## Y2TaCo2 (Immm, No. 71), -1.5% biaxial strain in the (001) plane
SevenNet-0 (machine-learned potential) results
strain energy Es: 4.172 meV/atom
mean in-plane stress σ∥ (positive = tensile): -2.354 GPa

## Sr3Zn2Sn2 (Immm, No. 71), +3% biaxial strain in the (001) plane
SevenNet-0 (machine-learned potential) results
strain energy Es: 9.433 meV/atom
mean in-plane stress σ∥ (positive = tensile): 1.617 GPa

## Pb4CdTe5 (I4/mmm, No. 139), +2% biaxial strain in the (001) plane, other dimensions held
PET-OMAD-S (machine-learned potential) results
strain energy Es: 8.418 meV/atom
mean in-plane stress σ∥ (positive = tensile): 1.980 GPa

## IrIn6O12 (R-3, No. 148), +0.5% uniaxial strain along [0001]
MACE-MPA-0+D3(BJ) (machine-learned potential) results
strain energy Es: 0.146 meV/atom
tension-positive uniaxial stress: 0.743 GPa

## Ag3PSe4 (Pmn21, No. 31), -3% biaxial strain in the (001) plane
PET-OMat-S+D3(BJ) (machine-learned potential) results
strain energy Es: 9.744 meV/atom
mean in-plane stress σ∥ (positive = tensile): -2.218 GPa

## RuRhCo6 (Pmm2, No. 25), -2% biaxial strain in the (001) plane
PET-OMat-S (machine-learned potential) results
strain energy Es: 11.31 meV/atom
mean in-plane stress σ∥ (positive = tensile): -7.943 GPa

## In2Ga3AlAs6 (C222, No. 21), +1.5% biaxial strain in the (001) plane
DFT (r2SCAN) results
strain energy Es: 3.415 meV/atom
mean in-plane stress σ∥ (positive = tensile): 1.493 GPa

## PbCdSe2 (P63mc), -4.5% uniaxial strain along [11-20], other dimensions held
PET-OMAD-S (machine-learned potential) results
strain energy Es: 9.384 meV/atom
tension-positive uniaxial stress: -2.310 GPa

## rock-salt cadmium(II) sulfide (Fm-3m, No. 225), +2.4% biaxial strain in the (111) plane
DFT (LDA) results
strain energy Es: 9.006 meV/atom
mean in-plane stress σ∥ (positive = tensile): 3.025 GPa

## BaCaGeS4 (P21/m, No. 11), -1% uniaxial strain along [100]
PET-OMat-S (machine-learned potential) results
strain energy Es: 0.392 meV/atom
tension-positive uniaxial stress: -0.475 GPa

## GaB2As3 (P63mc, No. 186), +1% biaxial strain in the (0001) plane
DFT (r2SCAN) results
strain energy Es: 2.576 meV/atom
mean in-plane stress σ∥ (positive = tensile): 2.504 GPa

## CsY2TlTe4 (P-6m2, No. 187), +2.4% biaxial strain in the (0001) plane, other dimensions held
PET-OMat-S (machine-learned potential) results
strain energy Es: 8.172 meV/atom
mean in-plane stress σ∥ (positive = tensile): 1.384 GPa